[DFT-LDA] C2 Si1 Ti1 [P3m1], +1% isotropic strain within the (0001) plane: lattice constant a = 3.183 Å, lattice constant c = 15.68 Å, density = 3.620 g/cm³, mean distance to the nearest neighbour = 1.923 Å, shortest distance from Ti to its first shell of neighbours = 1.965 Å, longest distance from Ti to its first shell of neighbours = 2.052 Å